DFT results

Task: estimate the r²SCAN+U result for GaTiO3 in C2/m.
Answer: volume 11.3 Å³ per atom